At the GLLB-SC level, SiO2 (C2221) (biaxial ε∥ = -4.5%, (100) plane) shows a computed band gap of 10.02 eV. When unstrained SiO2 (phase not stated) is measured, the band gap is 9.0 eV (300 K).
At the WC level, A15 V3Ge (Pm-3n) (remark: doubtful: the average over energy may be far from the value at the Fermi level itself, and can even change the other way) shows a DOS near EF (about ±0.2 eV) of 1.551 states/eV per atom.
At the rev-vdW-DF2 level, NaAlNBr (R3m) shows an E_form of -0.21 eV per atom.
According to GGA-PBE, a two-dimensional (2D) nanosheet of TaMoS2Se2 (biaxial strain ε∥ = +1%) has a DOS near EF (about ±0.2 eV) of 0.386 states/eV per atom, an energy difference ΔE with respect to the unstrained lattice of 2.606 meV per atom and an average in-plane stress (tensile positive) of 1.331 N/m.
According to SevenNet-0 (machine-learned potential), Ti2CuAl (P3m1) has a bulk elastic modulus of 111 GPa.
According to GGA-PBE, BaSrF2Cl2 (Imma) (+0.5% strain applied along the [010] axis) has a cell volume per atom of 22.3 A^3/atom.
According to GGA-PBEsol, CsCl-type LiMg has a bulk elastic modulus of 27 GPa.
According to vdW-DF-cx, tetragonal YOCl has a hole effective mass (harmonic mean over directions) of 0.962 m₀.
At the MACE-MPA-0 (machine-learned potential) level, Mo2CrN3 (R32) shows a bulk elastic modulus of 354 GPa.
According to GGA-PBE, PbAl2ZrO6 (P4/mmm) (remark: doubtful) has a hole effective mass (harmonic mean over directions) of 0.470 m₀.
At the r²SCAN level, GeSc2Te4 (Cmme) (remark: doubtful: it includes the strain energy of another functional's geometry) shows an E_form of -0.93 eV per atom.
At the PET-OMat-S (machine-learned potential) level, Ta2Nb2AsP3 (Pmm2) (+1.2% uniaxial strain along [100]) shows a cell volume per atom of 16.5 A^3/atom.